{"formula": "NiIrSi2", "sg": "Pmc21, no. 26", "xc": "MACE-MPA-0 (machine-learned potential)", "bulk modulus [GPa]": 178}
{"formula": "Ti5CN4", "sg": "I4/m, no. 87", "xc": "MACE-MPA-0 (machine-learned potential)", "bulk modulus [GPa]": 273}